First-principles data

Q: What does revPBE give for CuAs2O4 (P42/mbc) (remark: it relaxed far from the starting structure; the highest polar mode's)?
A: The TO phonon frequency at Γ is 716 cm⁻¹.

Q: What does r2SCANh give for rock-salt BaSe (Fm-3m)?
A: The TO phonon frequency at Γ is 108 cm⁻¹.
Measurements on BaSe (Fm-3m) find a zone-centre TO phonon of 100 cm⁻¹.

Q: What does HSEsol give for NaNO2 (Imm2) (remark: the highest polar mode's)?
A: The TO phonon frequency at Γ is 1445 cm⁻¹.

Q: What does DFT-PBEsol give for TiN?
A: The TO phonon frequency at Γ is 536 cm⁻¹.

Task: estimate the DFT-PBE result for fluorite EuF2.
Answer: TO phonon frequency at Γ 159 cm⁻¹
When EuF2 (Fm-3m) is measured, the zone-centre TO phonon is 194 cm⁻¹ (fluorite, 298 K).

Task: estimate the RPBE result for rhombohedral CrBr3 (remark: it relaxed far from the starting structure; the highest polar mode's).
Answer: TO phonon frequency at Γ 279 cm⁻¹

Task: estimate the PBE+U result for SrFe2As2 (I4/mmm) (remark: the highest polar mode's).
Answer: TO phonon frequency at Γ 242 cm⁻¹

Task: estimate the r2SCANh result for chalcopyrite CuGaS2 (remark: the highest polar mode's).
Answer: TO phonon frequency at Γ 368 cm⁻¹

Task: estimate the vdW-DF2 result for zinc-blende HgSe (F-43m).
Answer: TO phonon frequency at Γ 96.3 cm⁻¹
In the lab, HgSe (F-43m) shows a zone-centre TO phonon of 130 cm⁻¹ (zinc blende, 298 K, resonance Raman scattering).

Q: What does r2SCAN+rVV10 give for xenotime TmPO4 (remark: the highest polar mode's)?
A: The TO phonon frequency at Γ is 1072 cm⁻¹.

Task: estimate the PET-MAD, harmonic, on a structure that the potential relaxed and DFT didn't result for cubic BAs (F-43m).
Answer: TO phonon frequency at Γ 676 cm⁻¹
Experiment gives it a zone-centre TO phonon of 695 cm⁻¹ (zinc blende, Raman scattering).

Task: estimate the DFT-PBE result for NiO (Fm-3m).
Answer: TO phonon frequency at Γ 330 cm⁻¹
In the lab, it shows a zone-centre TO phonon of 401 cm⁻¹ (NaCl type).

Task: estimate the PBE0 result for rutile ZnF2 (remark: the highest polar mode's).
Answer: TO phonon frequency at Γ 369 cm⁻¹

Task: estimate the DFT (r2SCAN) result for zinc-blende InAs (F-43m).
Answer: TO phonon frequency at Γ 210 cm⁻¹
Experimentally, it has a zone-centre TO phonon of 217 cm⁻¹ (bulk).

Task: estimate the r2SCAN0 result for rock-salt LaS (Fm-3m).
Answer: TO phonon frequency at Γ 267 cm⁻¹

Q: What does BEEF-vdW give for rock-salt SrSe?
A: The TO phonon frequency at Γ is 124 cm⁻¹.
When it is measured, the zone-centre TO phonon is 141 cm⁻¹.

Task: estimate the r2SCAN+rVV10 result for cubic CaF2.
Answer: TO phonon frequency at Γ 272 cm⁻¹
In the lab, it shows a zone-centre TO phonon of 257 cm⁻¹ (infrared-active mode).

Task: estimate the r2SCAN+rVV10 result for KNb3O8 (Cmcm, #63) (remark: the highest polar mode's).
Answer: TO phonon frequency at Γ 997 cm⁻¹

Task: estimate the B3LYP result for bismuthinite (Bi2S3) (Pnma) (remark: the highest polar mode's).
Answer: TO phonon frequency at Γ 307 cm⁻¹

Q: What does DFT-PBEsol give for BiTeI (P3m1, #156) (remark: the highest polar mode's)?
A: The TO phonon frequency at Γ is 150 cm⁻¹.

Q: What does r2SCAN+D3 give for scheelite SrWO4 (remark: the highest polar mode's)?
A: The TO phonon frequency at Γ is 811 cm⁻¹.

Q: What does DFT (r2SCAN) give for pyrophanite (MnTiO3) (R-3) (remark: the highest polar mode's)?
A: The TO phonon frequency at Γ is 667 cm⁻¹.

Task: estimate the HSE06+D3 result for zircon-type NdVO4 (remark: the highest polar mode's).
Answer: TO phonon frequency at Γ 833 cm⁻¹

Q: What does HSE06+D3 give for layered LiCoO2 (R-3m, #166) (remark: the highest polar mode's)?
A: The TO phonon frequency at Γ is 643 cm⁻¹.

Task: estimate the hybrid DFT (HSE06) result for LiF.
Answer: TO phonon frequency at Γ 287 cm⁻¹
In experiments on it, the zone-centre TO phonon is 306 cm⁻¹ (295 K, main mode of two-oscillator fit, infrared reflectivity oscillator fit).

Q: What does RPBE give for AlN (F-43m, #216)?
A: The TO phonon frequency at Γ is 623 cm⁻¹.
As measured, AlN (F-43m) has a zone-centre TO phonon of 655 cm⁻¹ (zincblende).

Task: estimate the revTPSS result for NaCl-type AgF.
Answer: TO phonon frequency at Γ 195 cm⁻¹
When it is measured, the zone-centre TO phonon is 5.1 THz (NaCl structure).

Q: What does hybrid DFT (HSE06) give for hexagonal CdSe (remark: the highest polar mode's)?
A: The TO phonon frequency at Γ is 164 cm⁻¹.
Experimentally, it has a zone-centre TO phonon of 169.1 cm⁻¹ (wurtzite, A1, Raman).

Task: estimate the LAK result for rock-salt RbBr.
Answer: TO phonon frequency at Γ 98.0 cm⁻¹
When RbBr (Fm-3m) is measured, the zone-centre TO phonon is 88 cm⁻¹ (infrared reflectivity oscillator fit).

Task: estimate the PET-MAD, harmonic, on a structure that the potential relaxed and DFT didn't result for rock-salt BaO (Fm-3m).
Answer: TO phonon frequency at Γ 121 cm⁻¹
In experiments on it, the zone-centre TO phonon is 132 cm⁻¹ (cubic).

Q: What does MS2 give for clausthalite (PbSe)?
A: The TO phonon frequency at Γ is 48.1 cm⁻¹.
When it is measured, the zone-centre TO phonon is 44 cm⁻¹ (300 K).

Task: estimate the vdW-DF-cx result for NaCl-type YbS.
Answer: TO phonon frequency at Γ 240 cm⁻¹
Experimentally, YbS (Fm-3m) has a zone-centre TO phonon of 203 cm⁻¹ (77 K, IR).